| Formula | Case | Method | Remark | E_el(INT2, adduct) − E_el(separated reactants) [kJ mol⁻¹] |
|---|---|---|---|---|
| aqueous cleavage of the Si-O bond of Si(OH)2F-OH by F⁻ with NH4⁺ | associative mechanism, 3 additional explicit waters, preformed etchant complex at 1 mol/L | ωB97M-V/SMD//B3LYP-D4 | this method missed its lab check; a structure keeps a stray imaginary mode | -20.8 |
| the aqueous cleavage of the Si-O bond of SiF2-O in the ring SiF2O(SiH2O)2 (a cluster model of strained SiO2) by water (helped by H3PO4) | 3 further explicit waters, etchant at 1 mol/L, associative path | ωB97M-V/SMD//B3LYP-D4 | this method missed its lab check | -14.8 |